First-principles data

compound	symmetry	case	functional	γ_surf [J m-2]
hexagonal intermetallic Au7Cu2	P-62m	(10-10)-oriented surface, film thickness 6.7 Å	EAM (force field)	1.3